DFT results

- Ca5Ir3O12 in P-62m: r²SCAN (remark: the magnetic order is undecided) magnetic moment per atom 0.08 Bohr magnetons per atom
- RbNbSe₃ in P2₁2₁2₁, (111) surface plane: r2SCAN+rVV10 (remark: perhaps lowered by a distortion) E_surf 0.39 J/m²